[r²SCAN] a-InGaZnO₄, Zn atom (bonded to 4 O; 3.22 Å from the defect) at interstitial H (charge -1; as a hydroxyl; nearest metals Ga at 2.5 Å, Ga at 2.7 Å, In at 2.8 Å, Ga at 3.2 Å and Zn at 3.2 Å) (remark: such values missed their lab check; a learned potential made the glass; it may ionize in a larger cell; metals trap two of the electrons, and in HSE06 such forms are almost never as stable as charge +1; includes a lasting rearrangement of the glass): quadrupole coupling C_Q of ⁶⁷Zn = 34.9 MHz, field-gradient asymmetry η = 0.74